Computed values

At the r2SCAN meta-GGA level, lanthanum replacing hafnium paired with the hydrogen interstitial in hafnon (hafnium silicate) (charge 0, C1 symmetry, atom: the defect's H, with 1 O as neighbours) shows a maximum eigenvalue of the atom's 3×3 on-site Hessian block (all other atoms frozen) of 36.3 eV/Å², an on-site IFC (intermediate axis, other atoms fixed) of 5.44 eV/Å², a self-force constant along the softest principal axis with the rest of the lattice frozen of 1.96 eV/Å² and a H − D isotopic difference in harmonic zero-point vibrational energy (ZPVE) of 89 meV. According to r2SCAN meta-GGA, an O atom (bonded to 2 Ga and 1 Zn; 2.20 Å from the defect) at an O vacancy (charge +2; the missing O was bonded to 1 In, 1 Ga and 2 Zn; nearest metals Ga at 1.9 Å, Zn at 2.3 Å, Zn at 2.3 Å, In at 2.8 Å and Zn at 3.4 Å) in amorphous In-Ga-Zn oxide (In:Ga:Zn = 1:3:2) (remark: not checked against measurements; a learned potential made the glass; without the cell's charged background, about 0.2 eV higher per unit of positive charge; with the core hole its sign may differ) has an initial-state O 1s core-level binding energy shift relative to the O average in the defect-free film of 0.53 eV and an O 1s binding energy shift without final-state effects, relative to the same atom in the absence of the defect of 0.31 eV. According to r2SCAN + harmonic transition-state theory, oxygen vacancy near the interface of silicon (001) with Si₄O₅N₂ (1.3 Å into the Si from interface 2, total charge +1, reaction: Si-H-Si → Si-Si + H on a nearby anion) (remark: one path at one site in one model; only H's modes are counted; no tunnelling; not checked against measurements) has a hydrogen/deuterium rate ratio of the forward reaction at 125 °C of 2.1 and a hydrogen/deuterium rate ratio of the forward reaction at 400 °C of 1.7. At the ωB97X-D3(BJ) level, the transition state of the gas-phase protolysis MnCp2 + HBr → MnCpBr + CpH (sextet path) shows a r_H–C (forming bond) of 1.96 Å and a MBO of the forming H–C bond of 0.11. According to RPBE ΔSCF on r2SCAN+rVV10 geometries, an F atom (bonded to 2 Cu of the surface; F-surface Cu 2.05 to 2.10 Å; one of 2 alike) of reacted SF6 (split into F3S (with no bond to the surface) and 3 × F (on Cu)) on pristine copper (100) substrate (coverage 0.99 per nm²) (remark: its lab check passed, but had no case like this; other products may be lower) has a binding energy of the F 1s photoemission line (zero at the Fermi level, calibrated using one measured line) of 683.56 eV. According to HSE06-D3//r2SCAN+rVV10, trisilylamine adsorbed on hydroxylated monoclinic HfO2(-111), with 2.3 terminal OH, 2.3 bridging OH and 2.3 H2O per nm² (coverage 0.76 per nm², intact) (remark: not checked against measurements) has an energy of adsorption, negative when adsorption is favorable of -1.12 eV. At the r2SCAN+rVV10 level, one hydrogen atom adsorbed on a 1T-phase ZrS₂ monolayer (remark: not checked against measurements; may depend on the cell and k-mesh) shows an adatom adsorption energy, E_ads = E(slab+atom) − E(slab) − E(atom) of -1.546 eV. At the r2SCAN meta-GGA level, an O atom (bonded to 1 In and 3 Zn; 3.03 Å from the defect) at interstitial H (charge -1; as H on metal; nearest metals Zn at 1.7 Å, Zn at 1.7 Å, Zn at 2.6 Å, In at 2.6 Å and In at 3.3 Å) in a-InZnO (In:Zn = 1:5) (remark: not checked against measurements; a learned potential made the glass; usually not the lowest form at this charge; without the cell's charged background, about 0.2 eV higher per unit of positive charge; with the core hole its sign may differ) shows an initial-state O 1s core-level binding energy shift relative to the O average in the defect-free film of -0.26 eV and an O 1s binding energy shift without final-state effects, relative to the same atom in the absence of the defect of 0.09 eV. At the harmonic transition-state theory on optB88-vdW//rev-vdW-DF2 level, the reaction Cu(hfac)2* → Cu(hfac)* + hfac* on Al/Cu-terminated θ-CuAl2(101) (hfac: hexafluoroacetylacetonate) (remark: the same calculation in rev-vdW-DF2 missed its lab check on barriers; the program warned about an electronic state; it probably has a faster way to split; no saddle was found on the path; further bonds break past the saddle) shows a base-10 logarithm of the reactive sticking coefficient at 300 °C of 0.0. According to rev-vdW-DF2//r2SCAN+rVV10, the reaction Zn(CH3)2(g) → ZnCH3* + CH3* (dissociative adsorption; ZnCH3 goes to the P atom and CH3 to the In atom) at two bonded surface atoms (bare In and bare P) on adsorbate-free InP(111)A in its (2×2) phase (1.80 nm² cell) (remark: r2SCAN+rVV10 missed its lab check on barriers) has an activation barrier from the adsorbed state of 0.19 eV, an apparent activation energy (TS relative to the separated reactants) of -0.20 eV, an activation energy of the reverse reaction of 1.25 eV and an energetic span δE, max(Ej − Ei) with state j after state i of 0.19 eV. According to r2SCAN+rVV10, the reaction O-Si(SiCl3)(OH)2* + H2O → O-Si(OH)3* + SiHCl3 (co-reactant's ligand exchange; following O-H* + Si2Cl6 → O-Si(SiCl3)Cl2* + HCl and then O-Si(SiCl3)Cl2* + H2O → O-Si(SiCl3)Cl(OH)* + HCl and then O-Si(SiCl3)Cl(OH)* + H2O → O-Si(SiCl3)(OH)2* + HCl; the grafted Si is bonded to one O of the surface; SiCl3 = trichlorosilyl) on α-cristobalite SiO2(101) with 4.9 single silanols per nm² (1.63 nm² cell) (remark: not checked against measurements) has an E_ads before reaction (negative = bound) of -0.78 eV, a final-state energy with the by-product desorbed, referenced to the isolated reactants of -1.01 eV, a reaction energy at the best site found, after byproduct desorption and relative to the separated reactants of -1.23 eV, an energy of the adsorbed products relative to the separated reactants, prior to desorption of -1.57 eV and a desorption energy E_des of the gaseous product of 0.56 eV. According to PBEsol ΔSCF on r2SCAN geometries, gallium replacing aluminum paired with a missing aluminum atom in aluminum nitride (charge -3, atom: N with 3 Al at 1.78 to 1.80 Å, 2.1 Å from the defect) (remark: such values missed their lab check) has an EB(N 1s) − EB(N 1s, perfect crystal) of -2.91 eV.